rev-vdW-DF2 predicts that the band of the bend of OH bonded to Hf and Si (mixed with the Si-O stretch of OH bonded to Si; bend of OH bonded to Si; the higher in wavenumber of 2 such; 2 modes per cell) at the reacting site before the step Hf-O-H* + ZrCl4 → Hf-O-ZrCl3* + HCl (earlier: HfCl4 binds at O-H and loses Cl as HCl, then H2O replaces the grafted group's Cl with OH, releasing HCl (three times)) on alpha-cristobalite SiO$_2$ (101) surface carrying 4.9 × 10¹⁴ single silanols/cm² (in-plane cell area of 1.6 nm²) (remark: not checked against measurements) has an integrated IR absorption intensity per cell, polarised along the surface normal of 27 km/mol. HSE06-D3(BJ) gives the band of the antisymmetric deformation of CH3 bonded to Si (6 modes per cell) at the reacting site after the step N-H* + SiMe3(NMe2) → N-SiMe3* + HNMe2 on (10-10) surface of β-Si$_3$N$_4$ bearing 4.5 NH$_2$ and 4.5 NH per square nanometer (in-plane cell area of 1.3 nm²) (remark: not checked against measurements; the product may have lower forms) an integrated IR absorption intensity per cell, polarised along the surface normal of 6.2 km/mol. GGA-PBEsol predicts that the band of the antisymmetric N-C stretch of CH3 bonded to N (mixed with the rock of CH3 bonded to N; one mode per cell) at the reacting site before the step NMe2* → MeN=CH2* + H* (earlier: NMe2 is adsorbed alone) on clean Mo(110) surface (in-plane cell area of 1.1 nm²) (remark: not checked against measurements) has an integrated IR absorption intensity per cell, polarised along the surface normal of 0.0 km/mol. rev-vdW-DF2 predicts that the band of the umbrella of GeH3 bonded to Ge (one mode per cell) at the reacting site after the step GeH4(g) → GeH3* + H* (at the two atoms of one dimer (bare Ge and bare Ge)) on otherwise H-covered Si(001)-2×1 (2.4 nm² cell) (remark: not checked against measurements; the product may have lower forms) has an integrated IR absorption intensity per cell, polarised along the surface normal of 100 km/mol. GGA-PBEsol gives the band of the C-C stretch of CH3 bonded to C (mixed with the wag of SiH2 bonded to N and O; the lower in wavenumber of 2 such; 2 modes per cell) at the reacting site before the step O-H* + O-SiH2(NEt2)* → (O)2SiH2* + HNEt2 (earlier: SiH2(NEt2)2 binds at O-H and loses NEt2 as HNEt2) on amorphous InGaZnO$_4$ with a surface OH density of 6.9 nm⁻² (in-plane cell area of 1.2 nm²) (remark: not checked against measurements; one small patch, and a learned potential made the glass) an integrated IR absorption intensity per cell, polarised along the surface normal of 0.4 km/mol. rev-vdW-DF2 gives the band of the Al-O stretch of OH2 bonded to Al (mixed with the motion of the slab's own bonds; 3 modes per cell) on AlN(0001) covered by 3/4 ML OH + 1/4 ML H$_2$O at Al atop sites (in-plane cell area of 1.0 nm²) (remark: not checked against measurements; the slab has an unscreened polarization field) an integrated IR absorption intensity per cell, polarised along the surface normal of 8.4 km/mol. rev-vdW-DF2 gives the band of the S-H stretch of SH bonded to Zn (one mode per cell) at the reacting site before the step S-H* + HfCl4 → S-HfCl3* + HCl on one-third dissociated H$_2$S monolayer on zinc-blende ZnS(110) (one molecule per surface Zn, fragments SH and H) (in-plane cell area of 1.2 nm²) (remark: not checked against measurements) an integrated IR absorption intensity per cell, polarised along the surface normal of 0.2 km/mol. GGA-PBEsol gives the band of the skeletal bend at Si bonded to two C, N and O (mixed with the skeletal bend at Hf bonded to N and six O; the lower in wavenumber of 2 such; one mode per cell) at the reacting site after the step SiMe2(NMe2)2 → SiMe2(NMe2)* + NMe2* on bare monoclinic HfO$_2$ (-111) slab (in-plane cell area of 1.3 nm²) (remark: not checked against measurements; the product may have lower forms; less sure, as it couples to atoms that were held; rough, from few k-points) a per-cell infrared absorption intensity summed over x and y in the surface plane of 59 km/mol.